When one He atom in x = 1.5 composition of a-SiOₓ modeled by Si₄₄O₆₆ (at one cell's bottleneck, in a ring of 7 Si and 6 O atoms, centred 2.16 Å from the nearest atom of the undisturbed glass, closest contact He to O 2.34 Å) is calculated with transition-state theory on r2SCAN+rVV10 (remark: not checked against measurements; the glass is a bond-switching model; uncertain by an order of magnitude or more; a real film may be far more permeable), the log10 of the permeability in mol/(m s Pa) (that cell's, dilute gas, 25 °C) is -19.0, the log10 of the permeability in mol/(m s Pa) (that cell's, dilute gas, 200 °C) is -16.9, the log10 of the permeability in mol/(m s Pa) (that cell's, dilute gas, 400 °C) is -15.8 and the log10 of the permeability in mol/(m s Pa) (that cell's, dilute gas, 900 °C) is -14.7.

We ran transition-state theory on r2SCAN+rVV10 on one N2 molecule in amorphous phase of CaMgSi₂O₆ (at one cell's bottleneck, in a ring of 2 Ca, 1 Mg, 3 Si and 6 O atoms, centred 1.46 Å from the nearest atom of the undisturbed glass, closest contact N to O 2.38 Å) (remark: not checked against measurements; a learned potential made the glass; bonds of the glass change; a lower path may be missing; uncertain by an order of magnitude or more; a real film may be far more permeable) and found that its log10 of the permeability in mol/(m s Pa) (that cell's, dilute gas, 25 °C) is -65.6, its log10 of the permeability in mol/(m s Pa) (that cell's, dilute gas, 200 °C) is -47.1, its log10 of the permeability in mol/(m s Pa) (that cell's, dilute gas, 400 °C) is -37.7 and its log10 of the permeability in mol/(m s Pa) (that cell's, dilute gas, 900 °C) is -28.0.